crystal  case  theory  remark  ionization potential (IP) [eV]
Ga6TeSe2S3  sheet  DFT (PBEsol)  doubtful  6.0